[r²SCAN] ZrTi7N8 (space group #225), isolated O impurity: enthalpy of solution of O substituting for N = -4.68 eV, heat of solution of oxygen on the nitrogen sublattice at the solubility limit = 0.44 eV, volume change per O atom substituting for N = 1.2 Å3
[r²SCAN] HfTi4N6 (space group #63), isolated O impurity: enthalpy of solution of O substituting for N = -3.13 eV, heat of solution of oxygen on the nitrogen sublattice at the solubility limit = 0.48 eV, volume change per O atom substituting for N = -0.9 Å3